First-principles data

- BaCaTi2O6 (space group Fm-3m), -2.4% biaxial strain in the (001) plane: PET-OMat-S+D3(BJ) (machine-learned potential) cell volume per atom 12 Å^3/atom
- ZrWN2 (space group Pmm2), on the lattice of VWN2: AM05 DOS near EF (about ±0.2 eV) 0.082 states/eV per atom
- Pb4SnS5 (space group Immm): PET-OMAD-S (machine-learned potential) arithmetic mean of the Voigt and Reuss shear moduli 25.30 GPa, Young's modulus (Voigt–Reuss–Hill average) 65.51 GPa, polycrystalline Poisson's ratio ν (Hill average) 0.295, longitudinal sound speed in the polycrystalline material 3.457 km/s, transverse sound velocity vt of the polycrystalline aggregate 1.865 km/s, θD from elastic constants 211.2 K
- Ru3SiGe4 (space group P3m1): PET-MAD-S 1.6 (machine-learned potential) cell volume per atom 18 Å^3/atom
- SnSiO4 (space group Cmmm): GW (G0W0 from PBE) calculated band gap 4.3 eV
- GaAl3N4 (space group Pm), -1% biaxial strain in the (010) plane: r2SCAN cell volume per atom 11 Å^3/atom
- HgSnS2, two-dimensional (2D) nanosheet: HSE06 calculated band gap 1.1 eV
- MnSe (space group R-3m), +1.5% biaxial strain in the (0001) plane, other dimensions held: AM05+U magnetic moment per atom 0.0 Bohr magnetons per atom
- SnSiC2 (space group P-4m2), +1% biaxial strain in the (100) plane, other dimensions held: PBEsol strain energy per atom 3.389 meV per atom, average in-plane stress (tensile positive) 4.254 GPa
- TaVO5 (space group Pm): HSE06+D3(BJ) calculated band gap 2.1 eV
- Li2FeNiO4 (space group I-4m2), +1.6% biaxial strain in the (110) plane: SevenNet-0 (machine-learned potential) cell volume per atom 9 Å^3/atom
- ScLuO3 (space group P3m1): PBE conduction-band effective mass 1.04 m0